First-principles data

[r2SCAN] N interstitial solute at the (110) TB in MnP-type NiSi, solute coverage of one atom per 0.68 nm² (remark: not checked against measurements): segregation energy at the most stable site, relative to an interstitial site in bulk NiSi (negative = favourable) = -0.49 eV